First-principles data

Si vacancy with N in place of C beside it near the interface of nitrided SiO2 on the polar faces of 4H-SiC, 3.2 Å deep on the 4H-SiC side of interface 1, nitrided SiO2/Si-face 4H-SiC(0001) | HISS (remark: one site in one model; the defect moves or rebonds away from this site; includes a wider rearrangement of the stack; its rebonding leaves an atom further out short of a bond; the same calculation in HSE06 missed its lab check) | E(+3/+2) − EV in terms of the 4H-SiC valence band edge 0.50 eV | E(+2/+1) − EV in terms of the 4H-SiC valence band edge 0.81 eV